r²SCAN on HSE06 geometries predicts that substitutional As on the O site (As<sub>O</sub>) in B4 zinc oxide (charge 0, spin 1/2, about Cs symmetry, nucleus: Zn with 3 O at 1.96 to 1.98 Å and 1 As at 2.35 Å, 2.35 Å from the atom with the most spin) (remark: the isotropic part lacks core polarization) has an isotropic hyperfine coupling constant of ⁶⁷Zn of 1.69 MHz and a Zn-67 anisotropic HFCC A<sub>dip</sub> (A∥ = A<sub>iso</sub> + 2A_dip) of 4.72 MHz.